Computed values

Formula	Space group	System	Theory	Remark	Result
InGaZnO4 quenched into the amorphous state at 270 K ps⁻¹	-	In atom (bonded to 5 O; 2.60 Å from the defect) at an O vacancy (charge +2; the missing O was bonded to 2 In and 2 Zn; nearest metals Zn at 1.6 Å, Zn at 1.9 Å, In at 2.5 Å, In at 2.6 Å and Ga at 3.0 Å)	HSE06 on r2SCAN geometries	such values missed their lab check, which had only other elements; a learned potential made the glass; includes a lasting rearrangement of the glass	C_Q(¹¹⁵In) 257 MHz
hafnium oxide (HfO2)	P42/nmc	Cr substitutional on Hf	DD-RSH-CAM	this method missed its lab check on levels	spectral width of the emission at T = 300 K (h⁺ capture, initial q = -2) 0.84 eV
P42/nmc-phase Hf0.5Zr0.5O2 whose cation sites are 3.12% Sr and whose O sites are 1.56% vacant, the vacancies compensating the dopant	-	clamped to the polar phase's (111) plane at -1% biaxial strain, in its own lowest orientation, one quasi-random Zr16Hf15SrO63 cell	GGA-PBEsol	not checked against measurements; the tetragonal cell is distorted, and is tetragonal only on average	average high-frequency dielectric constant ε_∞ 5.30
silicon (Si)	-	B–Fe defect pair (B_Si–Fe_i), in its lowest form at each charge	HSE	a charge isn't stable at this strain	E_f(ε) − E_f(0) for charge state q = +1 with E_F at the VBM, biaxial strain ε = -2% in the (001) plane, most favorable orientation -65 meV; E_f(ε) − E_f(0) for charge state q = +1 with E_F at the VBM, biaxial strain ε = +2% in the (001) plane, most favorable orientation 297 meV
A15 Zr3Au	Pm-3n	r2SCAN structure	PBEsol + Boltzmann transport with a constant relaxation time	the same calculation in r2SCAN missed its lab check on Hall coefficients for a constant mean free path; the mean Hall coefficient's sign depends on the scattering that is assumed	ordinary R_H (295 K, B → 0) -0.289 ×10⁻¹⁰ m³/C
clean Cu(111) compared with amorphous Ta2O5 with an OH density of 4.7 nm⁻²	-	initial uptake of trichloro(cyclopentadienyl)hafnium with no inhibitor, precursor at 10 Pa	transition-state theory on rev-vdW-DF2//r2SCAN+rVV10 (no better than guessing on published processes)	this method missed its lab check on sticking probabilities; first steps on ideal surfaces, not a film's selectivity; one patch of a glass that a learned potential made; the limits are for a further step that takes 1 s or no time; the slab has a lower form; this approach missed its lab check on selectivity	lower limit of log10 of the uptake-rate ratio Cu(111)/Ta2O5 at 150 °C -9.6; lower limit of log10 of the uptake-rate ratio Cu(111)/Ta2O5 at 250 °C -11.2; lower limit of log10 of the uptake-rate ratio Cu(111)/Ta2O5 at 350 °C -12.2; upper end of the range of log10(rate on Cu(111) / rate on Ta2O5) for uptake at 150 °C -0.1; upper end of the range of log10(rate on Cu(111) / rate on Ta2O5) for uptake at 250 °C -0.6; upper end of the range of log10(rate on Cu(111) / rate on Ta2O5) for uptake at 350 °C -1.2
4H-silicon carbide	-	Au substitutional on C, 4H polytype, hexagonal (h) C site, charge +3, no free-carrier scattering, 1e20 defects/cm³, averaged over directions	PBEsol (partly with r2SCAN force constants) + T-matrix and Boltzmann transport	the same calculation in r2SCAN missed its lab check on dopants that give free carriers; the defect's scattering is probably a little low; from a small supercell, whose images affect the defect strongly	κ_ph at T = 200 K 151 W m-1 K-1; κ_ph at T = 400 K 104 W m-1 K-1; κ_ph at T = 600 K 79.6 W m-1 K-1
5-coordinate surface site on α-AlF3(01-12)	-	ligand transfer F* + Sn(acac)2 → acac* + SnF(acac), which hands acac to a top Al atom (originally bonded to 5 F), 1.92 nm² cell	HSE06-D3(BJ)//r2SCAN+rVV10	r2SCAN+rVV10 missed its lab check on barriers; a higher saddle may lie on the way; a lower path may exist; the saddle covers only a later part of the step; the saddle may be that of another motion	activation barrier relative to the initial state 0.36 eV; energy of the transition state relative to the isolated reactants -1.78 eV; maximum energy climb along the path through desorption, from any state to a later one 1.00 eV